DFT results

A hydroxyl's O at interstitial H (charge +1) in amorphous InGaZnO4 (cooled at 270 K/ps) was studied in r2SCAN with a full core hole (remark: such values missed their lab check; a learned potential made the glass; some sites include a lasting rearrangement of the glass), where its ⟨E_onset⟩ of the O K edge (mean of 36 sites, σ_abs = 0.25 Mb, broadening 1 eV, aligned to exp. ZnO peak) equals 533.52 eV, its photon energy at which the O K-edge absorption cross-section rises to 0.25 Mb (lowest of 36 sites, 1 eV broadening, calibrated on the experimental ZnO peak) equals 532.70 eV, its O K-edge XANES onset energy (maximum across 36 sites, 0.25 Mb cross-section criterion, 1 eV broadening, energy scale aligned with the measured ZnO peak) equals 534.27 eV, its site-to-site variation in the oxygen K-edge onset (1σ, 36 sites) equals 0.41 eV, its mean O K-edge absorption threshold energy over the 7 sites coordinated to 2 In and 1 Zn (defined at 0.25 Mb, 1 eV broadening, energy axis calibrated on the measured ZnO peak) equals 533.19 eV and its mean O K-edge absorption threshold energy over the 4 sites coordinated to 1 In and 1 Ga (defined at 0.25 Mb, 1 eV broadening, energy axis calibrated on the measured ZnO peak) equals 533.62 eV.